First-principles data

bond-switch-generated a-SiO<sub>2</sub> of normal density, reaction Si-O + H2 → Si-H + H-O of one molecule with one Si-O bond, at one 1.62 Å bond picked as typical, with the attacked Si bonded to 4 O, and the leaving O to 2 Si at an angle of 127° to the bond by r²SCAN+rVV10 (remark: this method missed its lab check on reaction energies; the glass is a bond-switching model) -> reaction Gibbs energy at 25 °C and 1 bar partial pressure of each gas 2.25 eV, reaction Gibbs energy at 400 °C and 1 bar partial pressure of each gas 2.70 eV, reaction Gibbs energy at 900 °C and 1 bar partial pressure of each gas 3.31 eV
amorphous SiOCN with 11% H (modelled as Si40O40N18C10H14), reaction Si-O + HBr → Si-Br + H-O of one molecule with one Si-O bond, at one 1.63 Å bond picked for a low transition state, with the attacked Si bonded to 4 O, and the leaving O to 2 Si at an angle of 144° to the bond by r²SCAN+rVV10 (remark: this method missed its lab check on reaction energies; the glass is a bond-switching model) -> reaction Gibbs energy at 25 °C and 1 bar partial pressure of each gas 0.41 eV, reaction Gibbs energy at 400 °C and 1 bar partial pressure of each gas 0.98 eV, reaction Gibbs energy at 900 °C and 1 bar partial pressure of each gas 1.71 eV
amorphous phase of InGaZnO<sub>4</sub>, reaction Zn-O + H2S → Zn-SH + H-O of one molecule with one Zn-O bond, at one 1.92 Å bond picked as typical, with the attacked Zn bonded to 4 O, and the leaving O to 1 Ga, 1 Zn and 1 In at angles of 110° and 113° to the bond by r²SCAN+rVV10 (remark: this method missed its lab check on reaction energies; a learned potential made the glass; other bonds change too; the search is unsure in glasses with a metal) -> reaction Gibbs energy at 25 °C and 1 bar partial pressure of each gas 1.59 eV, reaction Gibbs energy at 400 °C and 1 bar partial pressure of each gas 2.27 eV, reaction Gibbs energy at 900 °C and 1 bar partial pressure of each gas 3.13 eV
amorphous phase of Nb<sub>2</sub>O<sub>5</sub>, reaction Nb-O + HBr → Nb-Br + H-O of one molecule with one Nb-O bond, at one 1.91 Å bond picked as typical, with the attacked Nb bonded to 5 O, and the leaving O to 2 Nb at an angle of 151° to the bond by r²SCAN+rVV10 (remark: this method missed its lab check on reaction energies; a learned potential made the glass; other bonds change too; the search is unsure in glasses with a metal; the molecule splits at another bond first; the attacked bond doesn't fully break) -> reaction Gibbs energy at 25 °C and 1 bar partial pressure of each gas 0.48 eV, reaction Gibbs energy at 400 °C and 1 bar partial pressure of each gas 1.05 eV, reaction Gibbs energy at 900 °C and 1 bar partial pressure of each gas 1.79 eV
amorphous phase of In<sub>2</sub>O<sub>3</sub>, reaction In-O + HBr → In-Br + H-O of one molecule with one In-O bond, at one 2.24 Å bond picked as typical, with the attacked In bonded to 6 O, and the leaving O to 4 In at angles of 90°, 110° and 167° to the bond by r²SCAN+rVV10 (remark: this method missed its lab check on reaction energies; a learned potential made the glass; other bonds change too; the search is unsure in glasses with a metal; the molecule falls apart with no barrier; the energy may include a settling of the glass) -> reaction Gibbs energy at 25 °C and 1 bar partial pressure of each gas 2.21 eV, reaction Gibbs energy at 400 °C and 1 bar partial pressure of each gas 2.85 eV, reaction Gibbs energy at 900 °C and 1 bar partial pressure of each gas 3.68 eV
amorphous La2Si2O7, reaction Si-O + NH3 → Si-NH2 + H-O of one molecule with one Si-O bond, at one 1.61 Å bond picked as typical, with the attacked Si bonded to 4 O, and the leaving O to 1 Si and 2 La at angles of 95° and 139° to the bond by r²SCAN+rVV10 (remark: this method missed its lab check on reaction energies; a learned potential made the glass; other bonds change too; the search is unsure in glasses with a metal; the attacked bond doesn't fully break) -> reaction Gibbs energy at 25 °C and 1 bar partial pressure of each gas 1.37 eV, reaction Gibbs energy at 400 °C and 1 bar partial pressure of each gas 2.02 eV, reaction Gibbs energy at 900 °C and 1 bar partial pressure of each gas 2.84 eV
hydrogenated amorphous silicon carbonitride (a-SiCN:H, 21 at.% H, Si<sub>46</sub>N<sub>32</sub>C<sub>26</sub>H<sub>28</sub> cell), reaction Si-H + HCl → Si-Cl + H2 of one molecule with one Si-H bond, at one 1.49 Å bond picked for a low transition state and for a low product, with the attacked Si bonded to 1 H, 2 N and 1 C, and the leaving H to 1 Si by r²SCAN+rVV10 (remark: this method missed its lab check on reaction energies; the glass is a bond-switching model; this glass's gap and easiest reactions may be those of defects) -> ΔG of reaction with the byproduct outgassed at 25 °C, 1 bar per gas -1.17 eV, ΔG of reaction with the byproduct outgassed at 400 °C, 1 bar per gas -1.09 eV, ΔG of reaction with the byproduct outgassed at 900 °C, 1 bar per gas -1.00 eV
amorphous phase of Ta<sub>3</sub>N<sub>5</sub>, reaction Ta-N + HBr → Ta-Br + H-N of one molecule with one Ta-N bond, at one 2.18 Å bond picked as typical, with the attacked Ta bonded to 6 N, and the leaving N to 3 Ta at angles of 92° and 95° to the bond by r²SCAN+rVV10 (remark: this method missed its lab check on reaction energies; a learned potential made the glass; other bonds change too; the search is unsure in glasses with a metal; the molecule falls apart with no barrier; the attacked bond doesn't fully break; the energy may include a settling of the glass) -> reaction Gibbs energy at 25 °C and 1 bar partial pressure of each gas 2.81 eV, reaction Gibbs energy at 400 °C and 1 bar partial pressure of each gas 3.48 eV, reaction Gibbs energy at 900 °C and 1 bar partial pressure of each gas 4.34 eV